According to DFT (r2SCAN), N-doped amorphous In-Ga-O (one N_O, In:Ga = 1:5) (on a host O site, original nearest neighbours Ga (1.83 Å), Ga (1.85 Å) and In (2.13 Å)) (remark: a learned potential made the glass; not checked against measurements, and a related check on crystals missed; one site in one model) has a reaction energy Er for occupying the vacant O site from ½N2 (charge state going from 0 to -1, electron chemical potential at the CBM, negative if downhill) of -0.47 eV and a reaction energy Er for occupying the vacant O site from ½N2 (charge state going from +2 to -1, electron chemical potential at the CBM, negative if downhill) of -2.17 eV.